DFT results

Hf$_{2}$N$_{4}$Zr (Pnma) by r²SCAN+rVV10 → calculated density 9.85 g/cm3, signed distance to the hull of all other phases (positive above) -4 meV atom⁻¹, cohesive energy per atom 7.44 eV atom⁻¹